evGW@r²SCAN gives neutral antisite Cd on the Zn sublattice (site 1 of 2) in CdMgTe4Zn2 (space group R3m, No. 160) (supercell of 32 atoms) a calculated widest gap near the Fermi level of 2.265 eV and a calculated gap between filled and empty levels of 2.265 eV.
GGA-PBEsol predicts that a Sc dopant on a Zr site (site 4 of 6) in IrSb5Zr10 (space group C2, No. 5) (1/20 substitution) has a density of states within about 0.4 eV of the Fermi level of 0.815 states/eV per atom.
HISS predicts that Cu5IrZr6(010) (space group Cmmm, No. 65) (film thickness 20.4 Å) has a calculated band gap of 0.00 eV.
DD-RSH-CAM gives a Zr dopant on a Nb site in F4NbOTl (space group C2, No. 5) (1/4 substitution) (remark: doubtful: the run may have ended in a false, metastable or unconverged electronic or spin state) a calculated widest gap near the Fermi level of 4.137 eV, a calculated gap between filled and empty levels of 0.000 eV, a net spin moment of the cell of 0.000 μB and a largest spin moment on one atom of 0.101 μB.
HISS gives HgS4Zn3(11-20) (space group P3m1, No. 156) (film thickness 9.6 Å) (remark: doubtful: it includes the strain energy of another functional's geometry) a surface energy of 0.36 J/m2.
HSE predicts that a Se dopant on an O site in layered LiNbO2 (with 2.78% selenium) has a calculated widest gap near the Fermi level of 2.366 eV and a calculated gap between filled and empty levels of 2.366 eV.
HSE12s gives the (10-10) surface of YRuCo2Ga4 (space group R-3m) (4.7 Å film) (remark: doubtful) a work function of 3.78 eV.
MS0 predicts that a Co dopant on a Fe site in BFe (space group Cmcm, No. 63) (1/12 substitution) has a density of states within about 0.4 eV of the Fermi level of 0.424 states/eV per atom, a spin polarisation near the Fermi level of -31.42 %, a net spin moment of the cell of 19.64 μB and a largest spin moment on one atom of 1.837 μB.